We ran r²SCAN on the (210) face of ThPd (space group Pnma) (remark: on (210), next to Pd and Th) and found that its final-state energy for H<sub>2</sub> dissociation onto adjacent sites (r2SCAN) is -0.81 eV.

When the (110) face of Ag<sub>2</sub>ZnGeTe<sub>4</sub> (space group I-4) is calculated with r²SCAN (remark: on (110), next to Ag, Te and Zn), the final-state energy for H<sub>2</sub> dissociation onto adjacent sites (r2SCAN) is 0.18 eV.

We ran r²SCAN on the (10-10) face of YMgAl (space group P-62m) (remark: on the YMgAl side of (10−10), next to Al, Mg and Y) and found that its final-state energy for H<sub>2</sub> dissociation onto adjacent sites (r2SCAN) is -1.74 eV.

We ran r²SCAN on the (11-20) surface of Zr6CoAs2 (space group P-62m) (remark: on the second side of (11−20), next to Zr) and found that its final-state energy for H<sub>2</sub> dissociation onto adjacent sites (r2SCAN) is -2.13 eV.

We ran r²SCAN on the (0001) face of Y<sub>4</sub>InN<sub>3</sub> (space group P6<sub>3</sub>/mmc) (remark: on the Y side of (0001), next to Y) and found that its final-state energy for H<sub>2</sub> dissociation onto adjacent sites (r2SCAN) is -2.48 eV.

We ran r²SCAN on the (111) face of FeB (space group Cmcm) (remark: on (111), next to B and Fe) and found that its final-state energy for H<sub>2</sub> dissociation onto adjacent sites (r2SCAN) is -0.62 eV.

We ran r²SCAN on the (20-1) face of Hf<sub>3</sub>NiGe<sub>3</sub> (space group C2/m) (remark: on (20−1), next to Hf and Ni) and found that its final-state energy for H<sub>2</sub> dissociation onto adjacent sites (r2SCAN) is -1.06 eV.

We ran r²SCAN on the (11-23) face of La<sub>3</sub>O<sub>3</sub>Se (space group R-3) (remark: on (11−23), next to La) and found that its final-state energy for H<sub>2</sub> dissociation onto adjacent sites (r2SCAN) is -1.92 eV.

When the (10-10) face of ZnMoN<sub>2</sub> (space group P6<sub>3</sub>mc) is calculated with r²SCAN (remark: on (10−10), next to Mo), the final-state energy for H<sub>2</sub> dissociation onto adjacent sites (r2SCAN) is -1.90 eV.

We ran r²SCAN on the (0001) face of Y<sub>5</sub>Ge<sub>3</sub> (space group P6<sub>3</sub>/mcm) (remark: on (0001), next to Y) and found that its final-state energy for H<sub>2</sub> dissociation onto adjacent sites (r2SCAN) is -2.32 eV.

When the CeCu2Si (131) surface (space group Cmcm, No. 63) is calculated with r²SCAN (remark: on (131), next to Ce and Cu), the final-state energy for H<sub>2</sub> dissociation onto adjacent sites (r2SCAN) is -1.07 eV.

When the (10-10) face of Zr<sub>5</sub>Sn<sub>3</sub>C (space group P6<sub>3</sub>/mcm) is calculated with r²SCAN (remark: on (10−10), next to Zr), the final-state energy for H<sub>2</sub> dissociation onto adjacent sites (r2SCAN) is -1.26 eV.

We ran r²SCAN on the (101) face of Cs<sub>2</sub>Au<sub>3</sub>Sn (space group Pmma) (remark: on (101), next to Au and Cs) and found that its final-state energy for H<sub>2</sub> dissociation onto adjacent sites (r2SCAN) is -0.37 eV.

We ran r²SCAN on the (001) surface of SrIrGa3 (space group I4mm) (remark: on the second side of (001), next to Ga and Sr) and found that its final-state energy for H<sub>2</sub> dissociation onto adjacent sites (r2SCAN) is -0.53 eV.

We ran r²SCAN on the (103) face of Pd<sub>2</sub>CuH<sub>2</sub> (space group I4/mmm) (remark: on the second side of (103), nearest to Cu) and found that its final-state energy for H<sub>2</sub> dissociation onto adjacent sites (r2SCAN) is -0.62 eV.

We ran r²SCAN on the (01-12) face of corundum-type In<sub>2</sub>O<sub>3</sub> (space group R-3c) (remark: on (01−12), next to In and O) and found that its final-state energy for H<sub>2</sub> dissociation onto adjacent sites (r2SCAN) is -0.76 eV.

When the (11-1) surface of YNi2B2 (space group C2/c) is calculated with r²SCAN (remark: on (11−1), next to Ni and Y), the final-state energy for H<sub>2</sub> dissociation onto adjacent sites (r2SCAN) is -0.99 eV.

When the (10-1) face of Ta<sub>2</sub>SeS<sub>2</sub> (space group P2<sub>1</sub>/m) is calculated with r²SCAN (remark: on (10−1), next to Ta), the final-state energy for H<sub>2</sub> dissociation onto adjacent sites (r2SCAN) is 0.71 eV.

When the (001) face of Ba<sub>2</sub>CuO<sub>3</sub> (space group Immm) is calculated with r²SCAN (remark: on (001), next to Ba and O), the final-state energy for H<sub>2</sub> dissociation onto adjacent sites (r2SCAN) is 0.02 eV.

When the (001) face of LaVO<sub>4</sub> (space group I4<sub>1</sub>/a) is calculated with r²SCAN (remark: on (001), nearest to O and V), the final-state energy for H<sub>2</sub> dissociation onto adjacent sites (r2SCAN) is 0.85 eV.

We ran r²SCAN on the (10-10) surface of YRh3 (space group P63/mmc) (remark: on (10−10), next to Rh and Y) and found that its final-state energy for H<sub>2</sub> dissociation onto adjacent sites (r2SCAN) is -1.46 eV.

When the (112) face of BaCa<sub>2</sub>Au<sub>4</sub> (space group Immm) is calculated with r²SCAN (remark: on (112), next to Au, Ba and Ca), the final-state energy for H<sub>2</sub> dissociation onto adjacent sites (r2SCAN) is -0.12 eV.

We ran r²SCAN on the (010) face of Zr<sub>5</sub>Al (space group Cmmm) (remark: on (010), next to Zr) and found that its final-state energy for H<sub>2</sub> dissociation onto adjacent sites (r2SCAN) is -1.52 eV.

When the (100) face of GdNiC<sub>2</sub> (space group Amm2) is calculated with r²SCAN (remark: on (100), next to Gd), the final-state energy for H<sub>2</sub> dissociation onto adjacent sites (r2SCAN) is -2.02 eV.

We ran r²SCAN on the (10-13) face of FeWN<sub>2</sub> (space group P6<sub>3</sub>/mmc) (remark: on (10−13), next to W) and found that its final-state energy for H<sub>2</sub> dissociation onto adjacent sites (r2SCAN) is -2.32 eV.

We ran r²SCAN on the (10-12) face of SmAuGe (space group P6<sub>3</sub>mc) (remark: on the Au side of (10−12), next to Au and Sm) and found that its final-state energy for H<sub>2</sub> dissociation onto adjacent sites (r2SCAN) is -0.73 eV.

We ran r²SCAN on the (311) surface of HfZrW4 (space group F-43m) (remark: on the second side of (311), next to W and Zr) and found that its final-state energy for H<sub>2</sub> dissociation onto adjacent sites (r2SCAN) is -1.78 eV.

When the (10-2) face of Y<sub>6</sub>Rh<sub>2</sub>C (space group P2<sub>1</sub>/c) is calculated with r²SCAN (remark: on (10−2), next to Rh and Y), the final-state energy for H<sub>2</sub> dissociation onto adjacent sites (r2SCAN) is -1.78 eV.

When the (100) surface of Cu2RhO5 (space group C2/c) is calculated with r²SCAN (remark: on (100), next to Cu and O), the final-state energy for H<sub>2</sub> dissociation onto adjacent sites (r2SCAN) is -0.80 eV.

We ran r²SCAN on the (010) face of SrMg<sub>9</sub>Cu<sub>3</sub> (space group C2/m) (remark: on the SrMgCu side of (010), next to Cu and Mg) and found that its final-state energy for H<sub>2</sub> dissociation onto adjacent sites (r2SCAN) is -0.85 eV.

When the (100) surface of Zn2PN3 (space group Cmc21) is calculated with r²SCAN (remark: on (100), next to N and Zn), the final-state energy for H<sub>2</sub> dissociation onto adjacent sites (r2SCAN) is -0.47 eV.

When the (010) surface of Cu2ZnSiTe3S (space group Cm) is calculated with r²SCAN (remark: on (010), next to Cu, Te and Zn), the final-state energy for H<sub>2</sub> dissociation onto adjacent sites (r2SCAN) is 0.39 eV.